First-principles data

PBEsol + Kubo-Greenwood predicts that randomly placed Co atoms on Al sites in Al (Fm-3m) (12.0 per 100 lattice sites, begun with parallel moments, atoms at rest, averaged over directions) has a residual electrical resistivity of the up-spin subband alone (initial moments taken as spin up) of 84 μΩ·cm and a residual electrical resistivity of the down-spin subband alone (initial moments taken as spin up) of 84 μΩ·cm.